| crystal | symmetry | theory | V/N [Å³ per atom] |
|---|---|---|---|
| Ga2AuAg2 | C2/c | r²SCAN | 18 |
| Sc2WRh9 | P4/mmm | r²SCAN | 15 |
| PaSbTe | P4/nmm | r2SCAN+rVV10 | 29 |
| Sr4Rh7P6 | Im-3m | r²SCAN | 18 |
| GeV2I6 | C2/m | r2SCAN+U+rVV10 | 34 |
| CuLa2Si | P2_1/m | r²SCAN | 26 |
| Fe2OF2 | C2/c | r2SCAN+U | 12 |
| GaSc3S | Pnma | r²SCAN | 20 |
| PuBa6O8 | Fm-3m | r²SCAN | 22 |
| Mn3CaK4F12 | Im-3m | r2SCAN+U | 15 |
| AgPtPd2Ba6 | R3 | r²SCAN | 41 |
| Cs2Zn3Te4 | Ibam | r2SCAN+rVV10 | 34 |
| Nb2Eu3CaO9 | P-3m1 | r²SCAN | 14 |
| K2NaGaO3 | Cmme | r²SCAN | 16 |
| K4Fe4P5O20 | Cc | r2SCAN+U | 14 |
| BiInSr2N | P4/mmm | r2SCAN+rVV10 | 26 |